Calculated properties

When NiAl (Pm-3m, no. 221) ([211] tensile deformation with full transverse and shear relaxation) is calculated with r2SCAN (remark: not checked against measurements), the engineering tensile strain at peak stress is 21.9 %.
We ran LDA on an uncharged 180° domain wall in an NbOI2-type monolayer of NbOCl2 (started between two pairs of chains, two walls per 4 cells) (remark: not checked against measurements; the wall may be at a saddle, and functionals differ widely) and found that its domain wall energy (negative if stripe domains are favored) is 0.10 meV/Å, its wall width (from the steepest gradient between rows) is 4.0 Å and its ratio of the peak polar displacement between domain walls to that of the monodomain layer is 1.
We ran CCSD(T)//ωB97X-D3(BJ) on the gas-phase dissociation AlH2(nBu) → AlH(nBu) + H (remark: not checked against measurements) and found that its bond dissociation energy (BDE) at 0 K is 3.62 eV.
When Li2MgIn (Fm-3m, no. 225) (structure optimized with r2SCAN) is calculated with HSE06, the ⟨v_F⟩ is 11.5 ×10⁵ m/s.
When ethanol adsorbed on AlN(0001) fully covered by NH2 and NH3 in a 3:1 ratio, one per top Al site (10 Pa gas pressure, 1.00 nm² cell) is calculated with transition-state theory on ωB97M-V//r2SCAN+rVV10 (remark: not checked against measurements; the polar slab has an unscreened field), the log10 of the fractional coverage of physisorbed or chemisorbed intact molecules in equilibrium with the gas at 250 °C, not counting reactions is -8.3.
When the isolated neutral Ga–Sr diatomic system (lowest state found, a positive value means Sr is the positive end of the dipole) is calculated with scalar-relativistic r2SCAN, the permanent dipole moment (PDM) at R = 1.2 Å is 6.80 D, the permanent dipole moment (PDM) at R = 1.3 Å is 7.00 D, the permanent dipole moment (PDM) at R = 1.4 Å is 7.18 D, the permanent dipole moment (PDM) at R = 1.5 Å is 7.34 D, the permanent dipole moment (PDM) at R = 1.6 Å is 7.51 D and the permanent dipole moment (PDM) at R = 1.8 Å is 1.36 D.
We ran LAK on r2SCAN geometries on a Zn atom (bonded to 4 O at 1.89 to 2.10 Å) in low-density amorphous InGaZnO4 (5.24 g/cm³) (undefected host, quenched structure no. 7) (remark: such values missed their lab check; a learned potential made the glass) and found that its ⁶⁷Zn quadrupolar coupling constant C_Q is 26.2 MHz.
We ran scalar-relativistic LDA on the isolated neutral Li–Ru diatomic system (lowest state found, impact parameter b = 0, vs. E_cm) (remark: not checked against measurements) and found that its apsis of the collision at 1000 eV is 0.3193 Å and its apsis of the collision at 3000 eV is 0.186 Å.